Simulation summary

compound & space group & method & remark & result \\
\hline
Ge$_2$Pb$_5$C & Pmm2 & HSE06 & doubtful: it relaxed to a cell whose proportions differ from the given one's by over 8% & bulk modulus 35 GPa \\
NbRhNi$_2$ & P4/mmm & PBEsol & - & formation energy -0.4 eV per atom \\
WRuIr$_2$ & Ama2 & SevenNet-l3i5 (machine-learned potential) & - & bulk modulus 349 GPa \\
In$_2$Al$_5$N$_4$As$_3$ & R3m & LDA & - & density of states within about 0.4 eV of the Fermi level 0.240 states/eV per atom \\